compound	system	method	remark	net Rh growth per cycle (200 °C) [atoms/nm²]	net Rh growth per cycle (300 °C) [atoms/nm²]
thermal ALD of Rh on Rh(211) from Rh(CH2CHCH2)3, then O2, then H2	doses: 10 Pa for 2 s then 100 Pa for 10 s then 100 Pa for 10 s, with 5 s purges	a mean-field microkinetic model on RPBE//rev-vdW-DF2 (worse than guessing on published processes)	this model missed its lab check; every site acts as a step edge in the model; the precursor already loosens a ligand as it lands; the model has no sink for the precursor's carbon, so any that stays limits growth; saturation is unsure, as dense layers rebuild the surface; self-limited growth	1.2	1.4